Calculated properties

According to r2SCAN + Landauer transport, B at the Σ9 (114)[1-10] symmetric tilt boundary in face-centred cubic Rh (at interstitial sites, 0.82 atoms nm⁻² of solute) (remark: this method missed its lab check on pure metals' clean boundaries; may not be converged) has a ΔγGB (specific resistance change from the clean GB) of 0.020 fΩ m², a specific resistance of 0.430 fΩ m², an electron reflection coefficient R (mean) of 50.5 % and an area-normalised Landauer conductance, G/A of 1.175 ×10¹⁵ S/m². At the r2SCAN ΔSCF on r2SCAN+rVV10 geometries level, an O atom (in C10H14InO4; bonded to C and In; one of 4 alike) of the adsorbed product of the step O-H* + In(acac)3 → O-In(acac)2* + Hacac on hydroxylated (0001) surface of wurtzite ZnO with 5.6 bridging OH groups per nm² (areal coverage of 0.92 per square nanometer) (remark: its lab check passed, but had no case like this; the slab has an unscreened polarization field; the slab's own field lowers the top's lines by roughly 0.2 eV against the substrate's; the product may have lower forms) shows a BE(O 1s) relative to E_vac of the surface prior to adsorption (single-line experimental calibration) of 535.24 eV, an oxygen 1s core-electron binding energy shift (ΔCEBE) from the same level in the substrate of 1.96 eV and an O 1s BE shift from the substrate line (initial-state part only) of 0.98 eV. At the r2SCAN meta-GGA level, substitutional W on Co sites at the Σ11 (113)[1-10] symmetric tilt grain boundary of fluorite-type CoSi2 (Γ = 1/0.94 atoms/nm²) (remark: not checked against measurements; the fracture surfaces are metastable; the host has moments that may be an artifact) shows a free-surface segregation energy from its most stable form, off the lattice sites beside an empty Co site, in bulk CoSi2 (negative if bound) (solute at its most stable site on either fracture surface) of -2.03 eV. According to HSE06 ΔSCF on r2SCAN+rVV10 geometries, an O atom (in ClHOSb; bonded to H and Sb; accepting an H bond from O, donating an H bond to O) of the adsorbed product of the step O-SbCl2* + H2O → O-SbCl(OH)* + HCl (earlier: SbCl3 binds at O-H and loses Cl as HCl) on α-cristobalite SiO2(101) surface with 4.9 single silanol groups per nm² (areal coverage of 0.61 per square nanometer) (remark: not checked against measurements; the product may have lower forms; less sure, as electrons probably drifted into a level that the hole pulls down) has a ΔEB(O 1s) relative to O bound to 2 H in H2O(g) of -2.02 eV. According to HSE06-D3(BJ)//r2SCAN+rVV10, the reaction GaCl3(g) → GaCl2* + Cl* (dissociative adsorption; GaCl2 goes to the Sb atom and Cl to the Al atom) at two bonded surface atoms (bare Al and bare Sb) on clean AlSb(110) (1.61 nm² cell) (remark: not checked against measurements; other bonds change too) has a reaction energy ΔE, separated reactants → product of -2.45 eV. According to HSE06 hybrid DFT, the point defect Co_i in B-tantalum(V) oxide (Δμi = 0 for all elements, relative to the elemental phases) (remark: a lower state may be missing; a hybrid suits this metal reservoir poorly; not checked against measurements) has a formation energy with the Fermi level at midgap of -1.90 eV, a most stable charge state with the Fermi level at midgap of 2 e, a formation energy (charge +4, Fermi level at VBM) of -8.79 eV, a formation energy (charge +3, Fermi level at VBM) of -8.24 eV, a formation energy (charge +2, Fermi level at VBM) of -6.65 eV and a formation energy (charge +1, Fermi level at VBM) of -2.88 eV. At the HISS level, a regular Si atom (as a self-trapping site) near the interface of SiO2 on Si3N4 (z = 2.4 Å into a-Si3N4 (z = 0 at interface 1), bonding neighbors: 4 N) (remark: one site in one model; the glass itself may hold the carrier; the same calculation in HSE06 missed its lab check) shows a Fermi level above the amorphous Si3N4 VBM at which charge states -1 and -2 have equal formation energy of 4.89 eV. At the CCSD(T)//ωB97X-D3(BJ) level, the capture of a free electron by vapor-phase HfCl4(CO) with dissociation to HfCl4⁻ + CO (remark: not checked against measurements) shows a thermochemical onset at 0 K of -0.92 eV. At the rev-vdW-DF2 level, Al(N(CH3)2)(iPr-amd) adsorbed on Al-terminated NiAl(100) (iPr-amd: N,N'-diisopropylacetamidinate) shows a nearest-neighbour distance from adsorbate Al to surface Al of 2.49 Å, a shortest C–Al bond length between adsorbate and surface of 2.07 Å, a shortest N–Al bond length between adsorbate and surface of 2.02 Å, an Al-C bond length of the adsorbed species of 2.52 Å, a r_max(C–C), adsorbate-internal bonds of 1.53 Å and a longest aluminum-nitrogen bond length in the adsorbate of 1.99 Å. At the ωB97M-V/C-PCM//B3LYP-D4 level, the splitting of the Zr–N bond of Zr(OH)3-NH2 (a molecular model of the oxidised surface of zirconium nitride) on reaction with HCl in water (pathway with the new ligand coordinating to the metal first, 3 additional explicit waters, preformed etchant complex at 1 mol/L) (remark: this method missed its lab check; the change with temperature is unreliable; the metal has fewer neighbors than in many solids, so may react far more easily than its film; the metal may hold too few waters; ωB97M-V's barriers on metals are below measured ones) shows a log10 of the reaction rate per bond in 1/s from the Eyring equation at 80 °C with the preassociated etchant complex at 1 M of 5.7. According to r2SCAN meta-GGA, S on As's site next to interstitial H in zinc-blende GaAs in F-43m (net spin 0 μB at charge +2 and 1 μB at charge +1, in a metastable form at charge +1) (remark: one charge is never the lowest (negative U); the pair isn't bound at some charges; such barriers missed their lab check, and real ones can be far lower) has a hole capture barrier Eb (classical, CCD, initial charge state q = +1) of 0.08 eV. According to r2SCAN+rVV10, the reaction Se-Se + HBr → Se-Br + H-Se of one molecule with one Se-Se bond in amorphous phase of GeSe2 (at one 2.36 Å bond picked as typical, with the attacked Se bonded to 1 Ge and 1 Se, and the leaving Se to 1 Se and 1 Ge at an angle of 101° to the bond, before the molecule comes) (remark: a learned potential made the glass) has a net atomic charge on the attacked Se (Bader) of -0.23 e and a Bader charge on the leaving Se atom of -0.23 e. According to r2SCAN on r2SCAN+rVV10 geometries, a C atom (in C3H9Si; bonded to 3 H and Si; one of 3 alike) of the adsorbed product of the step Ge-H* + SiMe3(NMe2) → Ge-SiMe3* + HNMe2 on H-capped Ge(111) with H bonded 1:1 to the top-layer Ge atoms (areal coverage of 0.80 per square nanometer) (remark: the product may have lower forms) has a ground-state partial charge on C from Bader analysis of -0.77 e, a Bader charge on C in the core-hole state, including the charge of the hole of -1.41 e and a gain in QTAIM electron population of the adsorbate due to the core hole (exaggerates the charge transfer) of 0.34. At the HSE06 on r2SCAN geometries level, a Zn atom (bonded to 4 O; 3.91 Å from the defect) at interstitial H (charge -1; as a hydroxyl; nearest metals Zn at 2.4 Å, Ga at 2.6 Å, Zn at 2.6 Å, Ga at 2.7 Å and Zn at 2.8 Å) in amorphous multicomponent oxide with In, Ga and Zn cations in a mole ratio of 1:1:4 (remark: such values missed their lab check; a learned potential made the glass; the structure isn't a minimum in HSE06; it may ionize in a larger cell; metals trap two of the electrons, and in HSE06 such forms are almost never as stable as charge +1; includes a lasting rearrangement of the glass) shows a nuclear quadrupole coupling constant C_Q of ⁶⁷Zn of 35.2 MHz. At the HSE06 hybrid DFT level, the point defect Ru_Al in 2H-aluminium nitride (charge +2, spin 1/2, about Cs symmetry, nucleus: Al with 4 N at 1.85 to 2.01 Å, 3.03 Å from the atom with the most spin) (remark: the isotropic part lacks core polarization) shows an aluminum-27 A-tensor principal value closest to zero of 14.5 MHz, a principal ²⁷Al hyperfine coupling of second-largest magnitude of 15.0 MHz and a largest-magnitude principal component of A(²⁷Al) of 24.3 MHz. At the HSE06 on r2SCAN+rVV10 geometries level, tetragonal (P42/nmc) ZrO2 with Sr on 3.12% of the cation sites, compensating vacancies on 1.56% of the O sites and uncompensated vacancies on 3.12% of the O sites (stress-free, one quasi-random Zr31SrO61 cell) (remark: not checked against measurements) shows a highest occupied level relative to that of the polar Pca2_1 phase, aligned at the anions of 0.53 eV and a lowest unoccupied level relative to that of the polar Pca21 phase, aligned at the anions of 0.41 eV. According to PBEsol on HSE06 geometries, the (Zn_Ga + Zn_Ga) complex in wurtzite gallium(III) nitride in No. 186 (charge state 0, S = 1, approximately Cs symmetry) (remark: probably depends on the cell's size) has a total net spin on gallium atoms of 0.02 electrons, a total net spin on nitrogen atoms of 1.87 electrons and a total net spin on zinc atoms of 0.11 electrons. At the r2SCAN+rVV10 level, the band of the Si-H stretch of SiH bonded to three Si (4 modes per cell) at the reacting site after the step SnCl4(g) → SnCl3* + Cl* (at two bonded surface atoms (bare Si and bare Si)) on otherwise H-terminated Si(110) (computational cell 1.3 nm² in area) (remark: the product may have lower forms) shows an intensity-weighted mean harmonic frequency of 2182 1/cm, a Morse-estimated fundamental ν01 of 2104 1/cm and a ν̃_harm with H replaced by ²H of 1569 1/cm. According to r2SCAN+rVV10, the etch step *OH + *OH → *O + H2O(g) (H2O forming from OH and a neighbouring OH; once the site has reacted with 2 HF) on adsorbate-free RuO2(110) (periodic surface cell, 1.18 nm² in area) (remark: not checked against measurements; r2SCAN+rVV10's magnetism here may be an artefact; the initial surface may have a lower form) has a forward activation energy of 2.24 eV. According to PBE0-D3(BJ)/SMD//B3LYP-D4, H3O⁺-assisted cleavage of the Ti–O bond by HF in water for the TiF3-OTi(OH)3 cluster model of TiO2 (pathway with the new ligand coordinating to the metal first, 3 additional explicit waters, preformed etchant complex at 1 mol/L) (remark: this method missed its lab check; includes the metal's uptake of water; the metal may hold too few waters; forms with a further bridge, which can be much lower, were left out) has a Gibbs energy change ΔG for forming the prereaction complex from the separated reactants at 25 °C of -36.3 kJ/mol, a ΔG of the intermediate vs. separated reactants (bond intact, new ligand other than H2O on the metal, 25 °C) of -57.5 kJ/mol and a G_rel of the product complex (25 °C, reference: infinitely separated reactants) of -43.0 kJ/mol. At the r2SCAN-D4//ωB97X-D3(BJ) level, the gas-phase dissociative electron attachment e⁻ + Ni(OH)(dmamp) → Ni(OH)⁻ + dmamp (dmamp: 1-dimethylamino-2-methyl-2-propoxo) (remark: not checked against measurements; a ground state's spin is unsure) shows a thermochemical onset at 0 K of 3.28 eV. According to harmonic transition-state theory on optB88-vdW//rev-vdW-DF2, the reaction Al(CH3)3* → Al(CH3)2* + CH3* on Al-terminated RuAl(100) precovered with 2.5 (EtCp) per nm² (slab area 1.61 × 10⁻¹⁴ cm² per cell) (remark: the same calculation in rev-vdW-DF2 missed its lab check on clean surfaces' barriers; the layer rearranges into a higher form than its reference, and a lower one may exist; an adsorbed state may be short-lived; the barrier may be far too high, as the path may not begin at the reactant's lowest pose; the saddle has no imaginary mode on a rigid slab; the search may have missed a lower arrangement of the layer) has a lg(k_rev/s⁻¹) at 300 °C, site-normalised, unit coverages of 9.1. According to r2SCAN meta-GGA, a free-standing [110] nanowire (d = 0.86 nm) of triniobium aluminide (Nb3Al) in No. 223 (Al6Nb18 per period, 24 atoms in total) has a proportion of bulk bonds up to 3.49 Å long missing from the unrelaxed as-cut structure of 34 % and a fraction of undercoordinated atoms in the ideal bulk-cut structure of 88 %. According to LAK on r2SCAN geometries, an O atom (neighbours In at 2.07 Å (which has 5 O), In at 2.11 Å (6 O), In at 2.11 Å (4 O); 3.25 Å from the defect) at an O vacancy holding one H (charge 0; as H on metal; the missing O was bonded to 3 In; nearest metals In at 2.0 Å, In at 2.0 Å, In at 2.3 Å, Zn at 2.8 Å and Zn at 3.0 Å) in amorphous multicomponent oxide with In, Ga and Zn cations in a mole ratio of 4:2:3 (remark: a learned potential made the glass; it may ionize in a larger cell; this form is never the stable one in HSE06) has an integrated s spin density within the atom's PAW sphere of 0.006 electrons and a p-electron spin moment of the atom within its PAW sphere of 0.043 electrons.